Computed values

With MVS, we obtain for B₃BiP₂ in P3m1 a calculated band gap of 0.0 eV.
Calculations on AuNiTi₂ in P4mm (+1.2% biaxial strain in the (100) plane) with DFT-HSE06 yield a calculated band gap of 0.0 eV.
With DFT-HSE06, we obtain for HfRu₂Ti in Fm3̄m (+2.4% biaxial strain in the (001) plane) a calculated band gap of 0.0 eV.
With HSEsol, we obtain for cubic SiSr₂ (+1.6% biaxial strain in the (001) plane) a calculated band gap of 0.7 eV.
With HISS, we obtain for Hf₂SSe₅Ti in P3m1 a calculated band gap of 0.9 eV.
With r²SCAN+SOC, we obtain for InKS in P2₁/m (+2% biaxial strain in the (001) plane) a calculated band gap of 1.1 eV.
Calculations on NaAgYInI6 in R3 (-1% biaxial strain in the (0001) plane) with MN15 yield a calculated band gap of 4.7 eV.
Calculations on YScPdPt in Amm2 with optB88-vdW yield a calculated band gap of 0.0 eV.
With DFT (LDA), we obtain for GeMg₆O₈ in Fm3̄m a calculated band gap of 4.3 eV.
Calculations on Sn4SiGe3 in Cm (+1% uniaxial strain along [001], other dimensions held) with PBEsol+D3(BJ) yield a calculated band gap of 0.0 eV.
Calculations on SeSn₃Te₂ in Immm with DFT (LDA) yield a calculated band gap of 0.0 eV.
Calculations on FrCs3Br4 in Cmmm with HSEsol yield a calculated band gap of 5.3 eV.
With HISS, we obtain for Mg2GeO4 in Fd-3m (+3% uniaxial strain along [001]) a calculated band gap of 6.5 eV. As measured, Mg2GeO4 (spinel, Fd-3m) has an optical gap of 5.1 eV (film, spectroscopic ellipsometry).
With HSEsol, we obtain for Gd₂InOSc in P4/mmm (remark: not the ground state) a calculated band gap of 0.0 eV.
Calculations on γ-TiAl in P4/mmm with r²SCAN+D3(BJ)-ATM yield a calculated band gap of 0.0 eV. In the lab, TiAl (phase not stated) shows a band gap of 0 eV (metallic, no gap).
With PBEsol+DMFT, we obtain for Au₂CuNb₃Zn₆ in Cmmm a calculated band gap of 0.0 eV.